First-principles data

LAK on r2SCAN geometries run on amorphous multicomponent oxide with In, Ga and Zn cations in a mole ratio of 2:1:1, O atom (bonded to 2 In and 1 Zn at 1.96 to 2.10 Å), no defects, quench #2 (remark: such values missed their lab check; a learned potential made the glass) finished: C_Q(¹⁷O) = 2.71 MHz
HSE06-D3(BJ)//r2SCAN+rVV10 run on α-cristobalite SiO2(101) surface with 4.9 single silanols/nm², etch step (*NH)SiF3 + HF(g) + H2O(g) → *NH2 + H2O(g) + SiF4(g) (HF breaking the last Si-N back bond, with H2O as the proton's relay), A_cell = 1.63 nm² (remark: not checked against measurements) finished: total adsorption energy of the two co-adsorbed reactants (negative for exothermic adsorption) = -1.28 eV, reaction energy from separated reactants to separated products = -0.54 eV, reaction energy before product desorption (relative to isolated reactants) = -1.27 eV, desorption energy E_des of both gas-phase products = 0.73 eV
transition-state theory on PBEsol with r2SCAN+rVV10's prefactor run on a single Al adatom on one layer of pseudomorphic Al on Ru(0001) (remark: not checked against measurements; the added element's arrangement is assumed) finished: single-path hopping rate in the most favorable direction at 25 °C = 1.9e+09 s⁻¹, single-path hopping rate in the most favorable direction at 100 °C = 9.9e+09 s⁻¹, single-path hopping rate in the most favorable direction at 250 °C = 6.5e+10 s⁻¹, single-path hopping rate in the most favorable direction at 400 °C = 1.8e+11 s⁻¹
ωB97M-V//ωB97X-D3(BJ) run on gas-phase dissociative ionization e⁻ + Sn(allyl)2 → Sn(allyl) + allyl⁺ + 2 e⁻ (remark: not checked against measurements) finished: thermochemical threshold at 0 K = 9.83 eV
ωB97M-V//ωB97X-D3(BJ) run on gas-phase elimination of the OH⁻ anion from GeF(OH)⁻ to leave GeF (remark: not checked against measurements) finished: ΔE of dissociation at 0 K = 3.25 eV
r2SCAN ΔSCF on r2SCAN+rVV10 geometries run on clean (111) surface of iridium, B atom (in BCl2; bonded to 2 Cl, and to 2 Ir of the surface) of the adsorbed product of the step BCl3 → BCl2* + Cl*, at a coverage of 0.98/nm² (remark: its lab check passed, but had no case like this; the product may have lower forms) finished: B 1s core-level binding energy relative to EF (calibrated against one experimental peak) = 189.89 eV
scalar-relativistic CCSD(T) run on single gas-phase pair of neutral Ar and Lu atoms, lowest-energy electronic solution found, head-on encounter, energy as ECM (remark: not checked against measurements) finished: distance of closest approach at 1 eV = 2.408 Å, distance of closest approach at 3 eV = 2.055 Å, distance of closest approach at 10 eV = 1.716 Å, distance of closest approach at 30 eV = 1.407 Å, distance of closest approach at 100 eV = 1.082 Å, distance of closest approach at 300 eV = 0.828 Å
PBE0-D3(BJ)//ωB97X-D3(BJ) run on the gas-phase dissociative electron attachment e⁻ + BH(NH2) → BH + NH2⁻ (remark: not checked against measurements) finished: thermochemical threshold at 0 K = 4.80 eV